First-principles data

reaction MoH2(cyclo[CCHCHCHCH])(Cp)* → MoH2(Cp)* + cyclo[CCHCHCHCH]* on Mo/Si-terminated tetragonal MoSi2(110) / optB88-vdW//rev-vdW-DF2 (remark: the same calculation in rev-vdW-DF2 missed its lab check; an adsorbate's ring lies on the surface, and has nearly left its metal) / activation barrier from the adsorbed reactant 1.59 eV
cubic W in Im-3m, random distribution of Cl on the W sublattice, 3.0 defects per 100 lattice sites, static lattice, directionally averaged / LDA + Kubo-Greenwood on PBEsol geometries (remark: spin-orbit coupling, which is left out, would probably raise it) / residual resistivity 34.3 μΩ cm / residual resistivity per defect concentration 11 μΩ cm per % of sites
gas-phase dissociative electron attachment e⁻ + Co(CO)(NO)(NMe3) → Co(NO)(NMe3)⁻ (as loosely held pieces) + CO / B2GP-PLYP-D3(BJ)//ωB97X-D3(BJ) (remark: not checked against measurements; another form is lower in this method) / thermochemical threshold energy at 0 K 1.60 eV
monoclinic HfO2(001) after amination, bearing bridging NH2 at 3.8 nm⁻² and bridging OH at 3.8 nm⁻², band of the wag of NH2 bonded to two Hf (mixed with the twist of NH2 bonded to two Hf; one mode per cell) at the reacting site before the step N-H* + SiMe3(NMe2) → N-SiMe3* + HNMe2, 1.1 nm² per periodic cell / r2SCAN+rVV10 (remark: such values missed their lab check in r2SCAN+rVV10) / harmonic wavenumber 728 cm-1 / harmonic wavenumber with D in place of H 564 cm-1
O/Ru(0001) at θ = 1/4 ML, hcp hollow sites, (2×2), band of the rock of CH3 bonded to N (mixed with the antisymmetric deformation of CH3 bonded to N; the higher in wavenumber of 2 such; 4 modes per cell) at the reacting site after the step Ti(NMe2)4 → Ti(NMe2)3* + NMe2*, 1.0 nm² per periodic cell / rev-vdW-DF2 (remark: not checked against measurements; the product may have lower forms) / infrared intensity (per cell, field normal to the surface) 5.4 km/mol
a-InGaO (In:Ga = 1:5), O atom (neighbours Ga at 1.82 Å (which has 4 O), In at 2.12 Å (6 O), In at 2.20 Å (6 O)), quenched sample no. 7, free of defects, convolved with a 1 eV broadening function, energies calibrated on the observed peak of ZnO / LAK with a full core hole on r2SCAN geometries (remark: not checked against measurements; a learned potential made the glass) / peak cross-section of the O K-edge absorption (1st of 4 peaks) 1.05 Mb / peak cross-section of the O K-edge absorption (2nd of 4 peaks) 0.95 Mb / peak cross-section of the O K-edge absorption (3rd of 4 peaks) 0.66 Mb / peak cross-section of the O K-edge absorption (4th of 4 peaks) 0.42 Mb
α-Al2O3 in R-3c, platinum on the aluminum site, charge +2, spin 1/2, about C1 symmetry, nucleus: O with 3 Al at 1.87 to 2.02 Å and 1 Pt at 1.96 Å, 1.96 Å from the atom with the most spin, mean of 2 alike / r2SCAN on HSE06 geometries / quadrupole coupling eQVzz/h of ¹⁷O -6.77 MHz / net spin on the atom (in its Voronoi cell) 0.048 electrons
In-Ga-Zn oxide (amorphous, 1:1:2 metal atomic ratio), O atom (of those within 4 Å) whose 1s level changes most at an O vacancy holding one H (charge +1) / HSE06 on r2SCAN geometries (remark: such values missed their lab check; a learned potential made the glass; some sites include a lasting rearrangement of the glass) / size of the quadrupole coupling C_Q of ¹⁷O (mean over the 3 sites where it's bonded to 1 In and 2 Ga) 5.80 MHz / size of the quadrupole coupling C_Q of ¹⁷O (mean over the 5 sites where it's bonded to 1 In, 1 Ga and 2 Zn) 2.90 MHz
rearranged form of amorphous InGaZnO4 with OH, then modified (added HCl: 3.4 per nm²), recoil ejection of ZnCl from the surface, kick along the outward normal to the group ZnCl as a whole, which has 2 Zn-O bonds to the surface and whose Zn lies 1.08 Å below the highest atom, 1.16 nm² cell at 0 K / HSE06 on r2SCAN geometries (remark: not checked against measurements; a learned potential made the glass) / frozen-atom removal energy (to take neutral ZnCl far away with every atom frozen) 6.26 eV
low quartz SiO2(10-10) with 7.6 vicinal hydroxyls per nm², surface O atom (bonded to H, and to O of the adsorbate; accepting an H bond from O, donating an H bond to O; 0.5 Å above the adsorbate-free surface's top heavy atom) beside reacted atomic O (turned into HO2 (with OH from the slab, on Si)), coverage 0.76 × 10¹⁴ cm⁻² / r2SCAN+rVV10 (remark: other products may be lower) / bond length O-H 0.99 Å / bond length O-O (to the adsorbate) 1.46 Å / hydrogen-bond length from H to its acceptor (accepted from O) 1.78 Å / hydrogen-bond length from H to its acceptor (donated to O) 1.74 Å
w-AlN, vacancy–silicon complex (V_Al–Si_Al), total spin moment of 3 μB in the +1 charge state and 2 μB in the 0 charge state / DD-r2SCAN (remark: the spin is unsure) / mass-weighted displacement ΔQ between the charge states (+1/0) 1.06 amu^½ Å / largest displacement of an atom between the charge states (+1/0) 0.10 Å
AlCl3 adsorbed on (110)-oriented, Al/Ir-terminated IrAl after prior adsorption of 2.9 PF3 per nm², slab cell with a surface area of 1.02 nm² / optB88-vdW//rev-vdW-DF2 (remark: the same calculation in rev-vdW-DF2 missed its lab check on clean surfaces) / adsorption energy (negative if bound) -2.16 eV / change in adsorption energy from the clean surface (positive if weaker) -0.08 eV